When YTeSe (Cmcm) is calculated with r2SCAN+rVV10, the ρ_calc is 5.34 g/cc, the decomposition energy (negative if stable) is 75 meV/atom, the cohesion energy is 4.81 eV per atom and the DOS(EF) is 0.08 per eV per atom.

When MnCu4Te4 (I-42m) is calculated with DFT-r2SCAN, the ρ_calc is 6.48 g/cc, the decomposition energy (negative if stable) is 18 meV/atom, the cohesion energy is 3.28 eV per atom and the DOS(EF) is 0.47 per eV per atom.

We ran DFT-r2SCAN on ordered Sn0.875Si0.125O2 (Immm) and found that its ρ_calc is 6.69 g/cc, its decomposition energy (negative if stable) is 71 meV/atom and its cohesion energy is 4.98 eV per atom.

We ran r2SCAN+rVV10 on Na2Zr(OH)6 (P-3) and found that its ρ_calc is 2.82 g/cc, its decomposition energy (negative if stable) is 11 meV/atom and its cohesion energy is 4.41 eV per atom.

When IrBaGe3 (I4mm) is calculated with DFT-r2SCAN, the ρ_calc is 8.53 g/cc, the decomposition energy (negative if stable) is -20 meV/atom, the cohesion energy is 4.72 eV per atom and the DOS(EF) is 0.34 per eV per atom.

We ran DFT-r2SCAN on DyFe2Co2B (Cmm2) and found that its ρ_calc is 8.74 g/cc, its decomposition energy (negative if stable) is 82 meV/atom and its DOS(EF) is 0.39 per eV per atom.

We ran DFT-r2SCAN on Al3Fe8 (R-3m) and found that its ρ_calc is 6.55 g/cc, its decomposition energy (negative if stable) is 25 meV/atom, its cohesion energy is 4.55 eV per atom and its DOS(EF) is 0.73 per eV per atom.

We ran DFT-r2SCAN on YIrO4 (P21/c) and found that its ρ_calc is 7.88 g/cc, its decomposition energy (negative if stable) is 11 meV/atom and its cohesion energy is 5.87 eV per atom.